First-principles data

## TaMoSe4, two-dimensional structure, +2% uniaxial strain in its plane, at right angles to a shortest lattice vector, other dimensions held
r2SCAN results
work function φ: 5.63 eV

## CeFeIrP2 in I-4m2
r2SCAN results
remark: doubtful: it includes the strain energy of another functional's geometry
E_form: -0.91 eV atom⁻¹

## Sn2Ge3SiN8 in C2/m, +1.6% uniaxial strain along [100]
MACE-MPA-0 (machine-learned potential) results
E_strained − E_unstrained: 2.591 meV/atom
applied uniaxial stress (σ > 0 for tension): 4.713 GPa

## SiPb in P63mc
RPBE results
density of electronic states g(E) within roughly 0.2 eV on either side of the Fermi level: 0.065 states/eV per atom